Simulation summary

LuVS4 in I41/amd by DFT (PBE) (remark: doubtful: it includes the strain energy of another functional's geometry) → formation enthalpy -1.1 eV per atom